Computed values

r²SCAN+rVV10 run on isolated Cu adatom on Al(111) with 25% Ge in the top layer (remark: this method missed its lab check on metal adatoms; the adatom is metastable, as it's lower once it enters or rearranges the surface; the added element's arrangement is assumed) finished: adatom adsorption energy E_ads (gas-phase atom as zero, negative if bound) = -3.087 eV
GGA-PBEsol run on a single Ta adatom on Mo(211) (remark: the same calculation in r2SCAN+rVV10 missed its lab check on metal adatoms) finished: adatom adsorption energy E_ads (gas-phase atom as zero, negative if bound) = -8.265 eV
RPBE run on Ru/Co(2 ML)/Rh(111) (single adatom, pseudomorphic film) (remark: the same calculation in r2SCAN+rVV10 missed its lab check on metal adatoms; it's partly embedded in the top layer; functionals disagree on its spin; the added element's arrangement is assumed) finished: adatom adsorption energy E_ads (gas-phase atom as zero, negative if bound) = -4.478 eV
GGA-PBEsol run on isolated silver adatom on the (110) surface of tungsten subjected to 1.5% tensile biaxial strain (remark: the same calculation in r2SCAN+rVV10 missed its lab check on metal adatoms) finished: adatom adsorption energy E_ads (gas-phase atom as zero, negative if bound) = -3.152 eV
HSE06+D3(BJ)//r²SCAN+rVV10 run on a single Cu adatom on monolayer WSe2 under 1.5% of biaxial tension (remark: the same calculation in r2SCAN+rVV10 missed its lab check on metal adatoms) finished: adatom adsorption energy E_ads (gas-phase atom as zero, negative if bound) = -1.095 eV
RPBE run on isolated Sb adatom on Ta(110) (remark: not checked against measurements) finished: adatom adsorption energy E_ads (gas-phase atom as zero, negative if bound) = -4.058 eV
r²SCAN+rVV10 run on a single Ge adatom on Si(111), with one F on each top Si atom (remark: not checked against measurements; a lower site may have been missed; the adatom is metastable, as it's lower once it enters or rearranges the surface; an idealized termination) finished: adatom adsorption energy E_ads (gas-phase atom as zero, negative if bound) = -0.890 eV